Calculated properties

| Crystal | Case | Method | Remark | Interatomic distance between bonded C and H atoms [Å] | Interatomic distance between bonded C and N atoms [Å] | Δz above the uppermost heavy atom of the adsorbate-free surface [Å] |
|---|---|---|---|---|---|---|
| α-cristobalite SiO2(101) with 4.9 single silanols per nm² | C atom (in CH4Cl2HfN; bonded to 3 H and N) of the adsorbed product of the step O-HfCl3* + MeNH2 → O-HfCl2(NHMe)* + HCl (earlier: HfCl4 binds at O-H and loses Cl as HCl), coverage 0.61 per nm² | r2SCAN+rVV10 | the product may have lower forms | 1.09 | 1.47 | 1.2 |